Calculated properties

- wurtzite GaN with B on 6.25% of the cation sites, stress-free, one quasi-random Ga45B3N48 cell, single domain: hybrid DFT (HSE06) (remark: not checked against measurements) piezoelectric constant e33 0.69 C/m², piezoelectric constant e31 -0.39 C/m², piezoelectric constant e15 -0.26 C/m², piezoelectric constant e31,f of a clamped film -0.55 C/m²
- wz-ZnO with a cation-site Sr concentration of 25%, 0 GPa, Zn36Sr12O48 quasirandom supercell, single configuration, one polar domain: DFT (r2SCAN) (remark: not checked against measurements) piezoelectric constant e33 1.36 C/m², piezoelectric constant e31 -0.73 C/m², piezoelectric constant e15 -0.56 C/m², piezoelectric constant e31,f of a clamped film -1.53 C/m²